Calculated properties

* TlHg2AuO4 in I4/m: HSE06 calculated bandgap 2.51 eV
* BeP2O4F4 in #199: HSE06 calculated bandgap 8.11 eV
* RbBF4 in #216: PBE calculated bandgap 6.95 eV
* NaTlCdTe2 in I-4m2: HSE06 calculated bandgap 1.78 eV
* Rb2AgIrBr6 in I4/m: HSEsol calculated bandgap 2.23 eV
* Tl2Hg2Se3S in P1: DD-RSH-CAM with spin-orbit coupling calculated bandgap 1.82 eV
* alpha-CdSO4: evGW0 calculated bandgap 6.41 eV
* NaLi2F6 in #12: HSE06 calculated bandgap 3.40 eV